DFT results

Q: What does PBEsol give for YPtSb (F-43m) (type: PbFCl)?
A: The relative total energy ΔE of the PbFCl-type polymorph is 238 meV per atom.

Q: What does r2SCAN give for LiPtBi (F-43m)?
A: The relative total energy ΔE of the PbFCl-type polymorph is 25 meV per atom.